DFT results

orthorhombic Y₃ZnGa intermetallic in Cmcm by r2SCAN meta-GGA => logarithmic volume derivative of the magnetic moment -0.37, bulk modulus 59.8 GPa